Calculated properties

When the AlGaN2(000-1)/Ni3Si interface is calculated with r²SCAN, the interface energy is 2.16 J/m².
We ran r²SCAN on the diamond(111)/ScCo interface and found that its interface energy is 2.17 J/m².
We ran r²SCAN on the GaN(000-1)/Zr5Ge3 interface and found that its interface energy is 0.95 J/m².
When the GaSb(110)/NbSi2 interface is calculated with r²SCAN, the interface energy is 1.53 J/m².